DFT results

reaction SiH₄* + F* → SiH₃* + HF* on Rh(111) precovered with 11.9 F per nm², surface cell area 1.01 nm² by harmonic transition-state theory on RPBE//rev-vdW-DF2 (remark: it may split as it lands; a lower path, on which other bonds change too, may exist) => log10 of the forward rate constant in s⁻¹ (200 °C, per site at unit coverages) 0.3, log10 of the forward rate constant in s⁻¹ (300 °C, per site at unit coverages) 2.3, log10 of the forward rate constant in s⁻¹ (400 °C, per site at unit coverages) 3.8
the reaction MoO2(acac)2* → MoO2(CH3C(O)CC(CH3)O)(acac)* + H* on Mo(110) precovered with 9.1 NH per nm², 1.75 nm² cell, acac: acetylacetonate by harmonic transition-state theory on rev-vdW-DF2 (remark: this method missed its lab check on clean surfaces' barriers; the layer rearranges into a higher form than its reference, and a lower one may exist; the layer has a lower arrangement that the search missed; may be too fast, as any rise to the separated fragments isn't counted) => log10 of the forward rate constant in s⁻¹ (200 °C) 6.0, log10 of the forward rate constant in s⁻¹ (300 °C) 7.3, log10 of the forward rate constant in s⁻¹ (400 °C) 8.2
the reaction Ir(cod)(Cp)* + O* → Ir(cyclo[CH2CH2CHCHCH2CHCHCH])(Cp)* + OH* on Ir(100), cod: 1,5-cyclooctadiene by harmonic transition-state theory on rev-vdW-DF2 (remark: this method missed its lab check on barriers) => log10 of the forward rate constant in s⁻¹ (200 °C, per site at unit coverages) -1.8, log10 of the forward rate constant in s⁻¹ (300 °C, per site at unit coverages) 0.7, log10 of the forward rate constant in s⁻¹ (400 °C, per site at unit coverages) 2.5
reaction SiH3CH3* → SiH2CH3* + H* on Si-terminated C54-TiSi2(111) precovered with 3.9 (Cp) per nm², surface cell area 1.82 nm² by harmonic transition-state theory on rev-vdW-DF2 (remark: this method missed its lab check on clean surfaces' barriers; the layer has a lower arrangement that the search missed) => log10 of the forward rate constant in s⁻¹ (200 °C) 2.0, log10 of the forward rate constant in s⁻¹ (300 °C) 3.4, log10 of the forward rate constant in s⁻¹ (400 °C) 4.5, log10 of the reaction probability per collision from the gas (300 °C, if the layer doesn't block it) -9.1
reaction Ru(cymene)* → Ru* + cymene* on Ru(10-15), cymene: p-cymene by harmonic transition-state theory on RPBE//rev-vdW-DF2 (remark: an adsorbate's ring lies on the surface, and has nearly left its metal; DFT didn't follow the whole path; an earlier saddle may be higher) => log10 of the forward rate constant in s⁻¹ (200 °C) 0.3, log10 of the forward rate constant in s⁻¹ (300 °C) 2.7, log10 of the forward rate constant in s⁻¹ (400 °C) 4.3
reaction Ni(EtCp)2* → Ni(EtCp)* + (EtCp)* on Ni/Si-terminated NiSi(111) precovered with 3.9 CH3 per nm², surface cell area 1.54 nm² by harmonic transition-state theory on rev-vdW-DF2 (remark: this method missed its lab check on clean surfaces' barriers; a lower path may have been missed; DFT didn't follow the whole path; may be too fast, as any rise to the separated fragments isn't counted) => log10 of the forward rate constant in s⁻¹ (200 °C) 0.1, log10 of the forward rate constant in s⁻¹ (300 °C) 2.3, log10 of the forward rate constant in s⁻¹ (400 °C) 3.9
AlCl₃* + CuCl* → AlCl₄* + Cu* reaction on η2-phase CuAl(001) (Al/Cu-terminated, b < c < a) by harmonic transition-state theory on r2SCAN+rVV10//rev-vdW-DF2 (remark: the same calculation in rev-vdW-DF2 missed its lab check on barriers; only an estimate, as no saddle converged; further bonds break past the saddle) => log10 of the forward rate constant in s⁻¹ (200 °C, per site at unit coverages) 4.6, log10 of the forward rate constant in s⁻¹ (300 °C, per site at unit coverages) 6.0, log10 of the forward rate constant in s⁻¹ (400 °C, per site at unit coverages) 7.1, log10 of the backward rate constant in s⁻¹ (300 °C, per site at unit coverages) 13.1
CHCHCCHCHCC(ads) → CHCHCCHCH(ads) + C2(ads) on NiAl(100) with Al termination by harmonic transition-state theory on optB88-vdW//rev-vdW-DF2 (remark: the same calculation in rev-vdW-DF2 missed its lab check on barriers) => log10 of the forward rate constant in s⁻¹ (200 °C) 2.7, log10 of the forward rate constant in s⁻¹ (300 °C) 4.6, log10 of the forward rate constant in s⁻¹ (400 °C) 6.0, log10 of the backward rate constant in s⁻¹ (300 °C, per site at unit coverages) 0.9